DFT results

formula	symmetry	system	theory	result
γ-TiAl	P4/mmm	1 + 1 superlattice	DFT (PBEsol)	out-of-plane (c-axis) ρλ product 10.02 10⁻¹⁶ Ω m²
kotulskite (palladium monotelluride)	-	(0001) biaxial strain, ε = +0.75%	MACE-MPA-0 (machine-learned potential)	energy relative to the unstrained structure 0.841 meV per atom; ⟨σ∥⟩ (tension positive) 0.816 GPa